Computed values

formula & space group & case & functional & result \\
\hline
Hf3PtN (hafnium platinum nitride) & #63 & (023) face & r2SCAN meta-GGA & work function 4.0 eV \\
indium tellurate & #150 & - & r2SCAN+rVV10 & volume 12 Å³ per atom \\
LaCu3O4 (lanthanum copper oxide) & #223 & - & r2SCAN meta-GGA & net magnetic moment 0.0 μB per atom \\
GaAl3As4 (gallium aluminum arsenide) & #215 & - & the study of doping limits (r2SCAN, against HSE06's band edges) & n-type doping limit below the conduction-band bottom -0.43 eV; p-type doping limit above the valence-band top -0.38 eV \\